{"formula": "Mo5Ni3N8", "sg": "P63/mmc", "xc": "r²SCAN", "rigidity modulus [GPa]": 122, "elastic modulus (E) [GPa]": 323}